At the r2SCAN+D4 level, CdSiN2 [I-42d] (under biaxial strain of +2.4% in the (001) plane) shows a volume of 11.8 Å³/atom.